1. Co3Ni4Cu3 (space group P3m1): DFT-PBEsol length of lattice vector a 2.467 Å, cell length c 20.22 Å, density 9.382 g/cm³, average nearest-neighbor distance ⟨d_NN⟩ 2.439 Å, shortest center-to-vertex distance in the Co coordination polyhedron 2.396 Å, maximum first-shell bond length around cobalt 2.528 Å
2. orthorhombic intermetallic Tm₆RhCo (space group Pmc2₁): DFT-PBE length of lattice vector a 9.216 Å, lattice constant b 6.207 Å, cell length c 6.990 Å
3. rhombohedral hafnium titanium oxide HfTiO₂ (space group R-3m), at a pressure of 5 GPa: DFT-PBEsol length of lattice vector a 2.873 Å, cell length c 17.18 Å, density 10.47 g/cm³, average nearest-neighbor distance ⟨d_NN⟩ 2.159 Å, shortest center-to-vertex distance in the Ti coordination polyhedron 2.125 Å, maximum first-shell bond length around titanium 2.125 Å
4. trigonal hafnium zirconium titanium nitride HfZrTiN₃ (space group P3m1): DFT-PBEsol length of lattice vector a 3.140 Å, cell length c 7.638 Å, density 9.159 g/cm³, average nearest-neighbor distance ⟨d_NN⟩ 2.194 Å